ZrAu5 (P-62m) was studied in r2SCAN, where its bulk modulus K equals 151 GPa. Within r²SCAN+U, PuCrAcO6 (P-31c) is found to have an opposite-spin valence band edge below the VBM of 1.02 eV and a width of the fully spin-polarized energy window above the CBM of 0.89 eV. Within r2SCAN, BiMg2CaN (P4/mmm) is found to have a N_3d(EF) of Ca in states/(eV·Ca atom) of 0.00, a N_6s(EF) of Bi in states/(eV·Bi atom) of 0.00, a N_6p(EF) of Bi in states/(eV·Bi atom) of 0.004 and a N_2p(EF) of N in states/(eV·N atom) of 0.001. MgRaPH (P3m1) was studied in r²SCAN + spin-orbit coupling, where its spin-orbit-induced spin splitting in the valence band equals 1 meV, its valence-band spin-splitting coefficient α equals 0.05 eV Å and its energy separation of the spin-split conduction bands equals 41 meV. InZr3S (Cmcm) was studied in r2SCAN, where its product of resistivity and electron mean free path along the least favourable axis equals 30.6 ×10⁻¹⁶ Ω m². Within r2SCAN, Sc4PdPt2Zn (R-3m) is found to have a shear modulus μ of 36.3 GPa, an E-modulus of 99.4 GPa, a Poisson ratio of 0.37, a D_calc of 8.63 g/cm³, a B of 126 GPa and an AU of 1.2. Within r2SCAN, 119Sn Mössbauer spectroscopy of SnTi6Sb (Pm-3) is found to have a chemical isomer shift of tin relative to SnO2 or CaSnO3 of 1.46 mm/s and a Mössbauer quadrupole splitting of tin of 0.00 mm/s. Al4PdNi2Co (R-3m) was studied in r2SCAN, where its E_form equals -0.66 eV/atom.